Calculated properties

Ba1 O6 Te2 in Cmcm, V(Ba) defect; r2SCAN with HSE06 band edges (remark: further charges may be stable); number of unpaired spins in charge state +2: 0.00; number of unpaired spins in charge state +1: 1; number of unpaired spins in charge state 0: 0.00; number of unpaired spins in charge state -1: 1; number of unpaired spins in charge state -2: 0.00
Ba2OTe in P4/nmm, interstitial Te; r2SCAN+rVV10 with HSE06 band edges; number of unpaired spins in charge state +2: 0.00; number of unpaired spins in charge state +1: 1; number of unpaired spins in charge state 0: 0.00; number of unpaired spins in charge state -1: 1; number of unpaired spins in charge state -2: 0.00